Computed values

Task: estimate the PBEsol result for SrYAgSSe2 (space group Cmcm).
Answer: directionally averaged hole effective mass (harmonic mean) 0.371 m₀, G_H 30.25 GPa, VRH Young's modulus 76.85 GPa, Hill-averaged Poisson ratio 0.270 and longitudinal acoustic velocity (polycrystalline average) 4.147 km s⁻¹